First-principles data

crystal & space group & case & functional & result \\
\hline
cobalt diantimonide & No. 140 & - & HSE06 & N(E) within ~0.2 eV of E$_{F}$ 0.678 states/eV per atom \\
Nb2Zr2C3 & R3m & - & rev-vdW-DF2 & N(E) within ~0.2 eV of E$_{F}$ 0.469 states/eV per atom \\
ScPtCuZn & I-4m2 & on the lattice of ScPtPdZn & WC & N(E) within ~0.2 eV of E$_{F}$ 0.610 states/eV per atom; average Fermi velocity 4.426 10⁵ m/s \\
indium & No. 139 & - & LDA (VWN) & N(E) within ~0.2 eV of E$_{F}$ 0.435 states/eV per atom; average Fermi velocity 15.23 10⁵ m/s \\